Within r2SCAN+rVV10, Mg5Rh2Pt [Pbam] is found to have an average DOS within approximately ±0.4 eV of the Fermi level of 0.376 states/eV per atom.
Within DFT-PBEsol, a neutral Ti vacancy (next to 4 Cu, 2 Mo and 8 Ti) in Ti5MoCu2 [I4/mmm] (32-atom cell) is found to have an average DOS within approximately ±0.4 eV of the Fermi level of 1.207 states/eV per atom.
A substitutional barium impurity at the niobium site (Ba<sub>Nb</sub>) in ilmenite-type LiNbO<sub>3</sub> (1 out of 8) was studied in DFT-r2SCAN, where its total spin magnetic moment of the cell equals 3 μ_B and its maximum atom-resolved spin moment equals 0.571 μ_B.
A substitutional silicon impurity at the nitrogen site (Si<sub>N</sub>) in hexagonal Zr<sub>2</sub>N<sub>2</sub>Se [P6<sub>3</sub>/mmc] (1 out of 16) was studied in DFT-HSE06 (remark: doubtful), where its total spin magnetic moment of the cell equals 1 μ_B.
The (100) surface of LaFeIrSi2 [I-4m2] (10.2 Å film) was studied in DFT-HSE06, where its net magnetization equals 0.51 Bohr magnetons per atom.
The (001) surface plane of orthorhombic ordered Cs<sub>0.5</sub>Li<sub>0.5</sub>I [Immm] (slab thickness = 8.6 Å) was studied in DFT-HSE06, where its conduction band minimum below the vacuum level equals 1.91 eV.
Within SOGGA, trigonal Cs<sub>2</sub>CeBr<sub>6</sub> [P-3m1] is found to have an E<sub>f</sub> of -1.85 eV per atom.
Within r2SCAN+rVV10, a neutral palladium vacancy (V<sub>Pd</sub>) (next to 2 Nb, 8 Pd and 2 Zn) in tetragonal NbPd<sub>6</sub>Zn [P4/mmm] (supercell of 32 atoms) is found to have an average DOS within approximately ±0.4 eV of the Fermi level of 0.424 states/eV per atom.
The (11-20) surface of Ag6Cu [R-3] (3.7 Å film) was studied in DFT-HSE06 (remark: doubtful: it includes the strain energy of another functional's geometry), where its surface energy equals 0.94 J/m^2.
A substitutional chlorine impurity at the phosphorus site (Cl<sub>P</sub>) in hexagonal Nb<sub>4</sub>InC<sub>2</sub>P [P-6m2] (1 out of 4) was studied in DFT-HSE06, where its energy of substitution equals 1.79 eV.
Within DFT-HSE06, the (100) surface of AgGa2AsSe2 [I-4m2] (8.0 Å film) is found to have a computed minimum vertical band gap of 0.410 eV.
RhGa [P213] was studied in DFT-r2SCAN, where its computed energy band gap equals 0.00 eV.
TaMo4N5 [Amm2] was studied in DFT-r2SCAN, where its average DOS within approximately ±0.4 eV of the Fermi level equals 0.492 states/eV per atom.
Within PET-MAD-S 1.6 (machine-learned potential), triclinic Ag<sub>3</sub>Hg<sub>2</sub>In<sub>3</sub>Te<sub>6</sub>Se<sub>2</sub> [P1] is found to have a cell volume per atom of 32.8 Å^3/atom.
Within PET-MAD-S 1.6 (machine-learned potential), a substitutional cadmium impurity at the indium site (Cd<sub>In</sub>) (next to 2 Ga and 10 In) in monoclinic In<sub>6</sub>Ga [C2/m] (1 out of 24) (remark: doubtful: it relaxed to a cell whose proportions differ from the given one's by over 8%) is found to have an energy of substitution of 0.06 eV.
The (010) surface of SrCuInSe3 [P21/m] (8.1 Å film) was studied in PET-MAD-S 1.6+D3(BJ) (machine-learned potential), where its surface energy equals 0.64 J/m^2.
Within TM, Zn7Se6Te [Imm2] is found to have a computed largest energy gap near the Fermi level of 1.104 eV and a computed electronic gap between occupied and empty levels of 1.104 eV.
Within LAK, a substitutional silicon impurity at the indium site (Si<sub>In</sub>) in monoclinic InGa<sub>3</sub>P<sub>3</sub>Sb [Pm] (1 out of 4) (remark: doubtful: it includes the strain energy of another functional's geometry) is found to have an energy of substitution of 1.10 eV.
triclinic Lu<sub>3</sub>In<sub>3</sub>Te<sub>2</sub>Se<sub>4</sub> [P1] was studied in WC (remark: doubtful: it includes the strain energy of another functional's geometry), where its E<sub>f</sub> equals -1.13 eV per atom.
A sheet of Sb4Se3Te3 was studied in TPSS (remark: doubtful), where its conduction band minimum below the vacuum level equals 4.61 eV.
Within DFT-HSE06, the (100) surface plane of tetragonal AgSn [I4/m] (slab thickness = 5.3 Å) is found to have a work function of 4.49 eV.
trigonal Mn<sub>2</sub>Ga<sub>2</sub>Se<sub>5</sub> [P-3m1] was studied in optB86b-vdW (remark: not the ground state; doubtful: it includes the strain energy of another functional's geometry), where its E<sub>f</sub> equals -0.44 eV per atom.
A neutral In vacancy in Ni9InSn2 [P4/mmm] (48-atom cell) was studied in DFT-r2SCAN, where its average DOS within approximately ±0.4 eV of the Fermi level equals 0.754 states/eV per atom, its spin polarization around the Fermi energy equals -37.46 %, its total spin magnetic moment of the cell equals 7.804 μ_B and its maximum atom-resolved spin moment equals 0.536 μ_B.
Within DFT-r2SCAN, CaSnN₂ [#166] (remark: doubtful: two programs disagree under PBEsol) is found to have a c-axis lattice parameter of 16.58 Å.
Within DFT-PBEsol, Ga substituting for Sn (site 1 of 3) in Sn3Sb4 [C2/m] (1 in 18) is found to have a cell length a of 7.462 Å, a cell length b of 4.301 Å, a c-axis lattice parameter of 25.03 Å, an average bond length at the dopant site (6 nearest neighbors) of 2.967 Å and a volume change per atom of -0.748 %.
Within DFT-PBEsol, a substitutional selenium impurity at the germanium site (Se<sub>Ge</sub>) in thortveitite-type Sc<sub>2</sub>Ge<sub>2</sub>O<sub>7</sub> (1 out of 8) is found to have a computed largest energy gap near the Fermi level of 3.327 eV and a computed electronic gap between occupied and empty levels of 3.327 eV.
monoclinic ordered Sn<sub>0.25</sub>Ge<sub>0.75</sub>P [C2/m] was studied in HSE06+D3(BJ), where its computed energy band gap equals 0.21 eV.
A neutral gold-on-silver antisite (Au<sub>Ag</sub>) in orthorhombic PtAu<sub>4</sub>Ag [Cmmm] (supercell of 36 atoms) was studied in DFT-PBEsol, where its average DOS within approximately ±0.4 eV of the Fermi level equals 0.311 states/eV per atom.
Within DFT-HSE06, a neutral hydrogen interstitial (H<sub>i</sub>) in monoclinic CsNbP<sub>2</sub>O<sub>8</sub> [C2/m] (relative to the pure elements, supercell of 36 atoms) (remark: doubtful: it includes the strain energy of another functional's geometry) is found to have a formation energy of 0.78 eV.
Within DFT-HSE06, Zn15CdS10Te6 [P3m1] (far pair) is found to have a computed largest energy gap near the Fermi level of 1.135 eV, a computed electronic gap between occupied and empty levels of 1.135 eV and an energy change ΔE on forming the pair from isolated defects of -0.040 eV.
Within DFT-HSE06, a freestanding sheet of As<sub>2</sub>O<sub>3</sub> is found to have a cell length a of 4.656 Å, a cell length b of 8.302 Å and a vertical height h between the lowest and highest atoms of 2.093 Å.
A neutral zinc-on-silicon antisite (Zn<sub>Si</sub>) in trigonal Sc<sub>3</sub>CuZn<sub>3</sub>Si<sub>2</sub> [P31m] (supercell of 27 atoms) was studied in DFT-r2SCAN, where its average nearest-neighbor outward relaxation at the defect site equals 0.007 Å and its largest displacement magnitude among host-lattice atoms equals 0.016 Å.